Calculated properties

crystal  case  method  remark  result
amorphous ZnSnO₃ network  reaction Sn-O + H2O → Sn-OH + H-O of one molecule with one Sn-O bond, at one 2.29 Å bond picked for a low product, with the attacked Sn bonded to 6 O, and the leaving O to 2 Zn and 2 Sn at angles of 97°, 102° and 133° to the bond, at the transition state  r2SCAN+rVV10  a learned potential made the glass; other bonds change too; the attacked bond doesn't fully break  Bader charge of the attacked Sn 2.56 e; Bader charge of the leaving O -1.30 e; Bader charge of the molecule's O -1.31 e; Bader charge of the transferred H 0.59 e
amorphous SnO2  reaction Sn-O + NH3 → Sn-NH2 + H-O of one molecule with one Sn-O bond, at one 2.04 Å bond picked for a low product, with the attacked Sn bonded to 6 O, and the leaving O to 2 Sn at an angle of 141° to the bond, before the molecule comes  r2SCAN+rVV10  a learned potential made the glass  Bader charge of the attacked Sn 2.59 e; Bader charge of the leaving O -1.24 e